r2SCAN meta-GGA run on TaWB (Cmcm) finished: crystal density = 16.22 g/cm³, energy above the convex hull of competing phases = 21 meV/atom, cohesive energy Ec = 7.96 eV atom⁻¹, DOS at EF = 0.29 per eV per atom
r2SCAN+rVV10 run on As2Te2Se (R-3m) finished: crystal density = 6.03 g/cm³, energy above the convex hull of competing phases = 2 meV/atom, cohesive energy Ec = 2.82 eV atom⁻¹
HSE06 hybrid DFT run on NbAsO4 (Pnna) finished: HSE06 minimum same-k energy spacing from the lowest conduction band to the next near the conduction band minimum (up to 5 eV) = 0.00 eV
BEEF-vdW run on MgPd3 (I4/mmm) finished: magnetic moment per atom = 0.00 μB per atom
r2SCAN meta-GGA run on Pr12Ni6Ge (Im-3) finished: volume = 26.8 Å3/atom
r2SCAN meta-GGA run on MnRu6Si5 (Cmmm) finished: largest atom-resolved magnetic moment = 3.55 μ_B, saturation magnetization = 0.00 T, magnitude of the spin polarisation P at the Fermi energy = 0.00 %, ferromagnetic stabilization energy relative to the lowest competing magnetic order = -90 meV per magnetic atom
r2SCAN+rVV10 run on xilingolite (Pb3Bi2S6) finished: heat of formation = -0.57 eV atom⁻¹
r2SCAN+rVV10, against HSE06's band edges run on AgMg2InTe4 (I-42m), Zn on In's site finished: EC − ED = 1.92 eV
r2SCAN+rVV10 run on HgPb3 (P4/mmm) finished: volume = 28.6 Å3/atom
r2SCAN+D4 run on ZnPSeS2 (C2/m) finished: E_exfol = 14.7 meV/Å²
r2SCAN+U run on Ca3NbV12O32 (C2/m) finished: volume = 13.1 Å3/atom
r2SCAN+rVV10 run on PbMgI4 (P2/m), (100) surface finished: E_vac − E_CBM (semilocal DFT) = 3.14 eV, VBM depth below vacuum (semi-local functional) = 6.03 eV
r2SCAN meta-GGA run on Zr6CoSb2(11-20) surface (P-62m), spin-paired calculation finished: surface energy σ = 1.57 J/m²
r2SCAN+rVV10 run on skutterudite CoP3 finished: magnetic moment per atom = 0.00 μB per atom
r2SCAN+rVV10, against HSE06's band edges run on AgCuCdSiTe4 (I-4), silicon-site manganese finished: acceptor CTL w.r.t. VBM = 0.48 eV, deepest defect energy level (above the VBM or below the CBM, whichever is closer) = 0.48 eV
r2SCAN+rVV10 run on ZrPt6Sn(113) surface (P4/mmm) finished: work function φ = 4.98 eV
r2SCAN meta-GGA run on GeSiO4(010) surface (Cmmm) finished: ionization potential (IP) = 8.02 eV
r2SCAN+rVV10 run on Mg4VO5 (C2/m) finished: volume = 9.3 Å3/atom
r2SCAN+rVV10 run on Ca2BeAsP (C2/m) finished: heat of formation = -1.15 eV atom⁻¹
r2SCAN meta-GGA run on ilmenite-type CuVO3 (R-3) finished: elongation of the Wulff shape = 1, flatness of the equilibrium crystal shape = 1.341, relative area of the most exposed facet family in the Wulff construction = 51 %, average surface energy of the equilibrium crystal shape = 0.64 J/m², E_f of a 5 nm nanoparticle = -1.864 eV atom⁻¹, sphericity Ψ of the equilibrium particle shape = 0.90
r2SCAN meta-GGA run on BaGe2P2 (P4_2mc) finished: crystal density = 4.56 g/cm³, energy above the convex hull of competing phases = -21 meV/atom, cohesive energy Ec = 3.94 eV atom⁻¹ [expt.: density = 4.6 g/cm³ (single crystal, measured density)]
r2SCAN+rVV10 run on RbPdCd3(101) surface (Imma) (remark: perhaps lowered by a distortion) finished: surface energy σ = 0.60 J/m²
r2SCAN meta-GGA run on TbTh3(110) surface (Pm-3m) finished: work function φ = 3.15 eV
r2SCAN+rVV10, with faces that a learned potential relaxed and DFT didn't run on Sc4Ge3 (I-43d), face: (1 0 0) finished: energy of formation of a 5 nm nanocrystal based on surface slabs optimised with an ML potential instead of DFT = -0.698 eV atom⁻¹
RPBE run on Fe4GaAl3(001) surface (Pmmm) finished: DFT (RPBE) adsorption energy for O* = -0.613 eV
DD-r2SCANH with spin-orbit coupling run on CdAlSbTe (R3m) finished: calculated energy gap = 1.78 eV
r2SCAN meta-GGA run on Pd4Ag3 (Immm) finished: volume = 15.8 Å3/atom
HSE06 hybrid DFT run on LiSmO2 (P2_1/c) (remark: 4f levels left out) finished: calculated direct band gap = 5.53 eV
a fit to the RPA's screening (on r2SCAN's bands) run on Tl2HgSnSe4 (I-42m) finished: inverse screening radius = 1.20 Å⁻¹
r2SCAN+rVV10 run on Y4GeTe3 (Cmmm) finished: volume = 28.2 Å3/atom
the study of a defect (r2SCAN, against HSE06's band edges) run on MgCdSi2P4 (I-4), interstitial nickel atom finished: defect formation energy E_f (EF at midgap, most favorable chemical potentials) = 1.37 eV, interstitial E_f at EF = Eg/2 (elemental chemical potential) = 0.73 eV
r2SCAN meta-GGA run on RbAgBi2O4 (C2/m) finished: energy of the lowest opposite-spin conduction state above the conduction band minimum = 0.00 eV, CB to CB+1 separation ΔE at the CBM k-point = 1.18 eV, smallest energy separation to the next band among states near the valence band maximum = 0.56 eV, lowest hole effective mass in any crystal direction = 0.88 m₀, mh* along the heaviest direction = 4.29 m₀, abs(Ev↑ − Ev↓) = 0.00 eV